An O atom (bonded to 2 Ga and 2 Zn; 3.22 Å from the defect) at an O vacancy (charge +2; the missing O was bonded to 2 In, 1 Ga and 1 Zn; nearest metals In at 2.3 Å, Zn at 2.4 Å, In at 2.4 Å, Ga at 2.7 Å and Zn at 3.2 Å) in a-InGaZnO4 model prepared by cooling at 3 K/ps was studied in r2SCAN (remark: such values missed their lab check; a learned potential made the glass), where its quadrupole coupling C_Q of ¹⁷O equals 1.88 MHz and its field-gradient asymmetry η equals 0.87.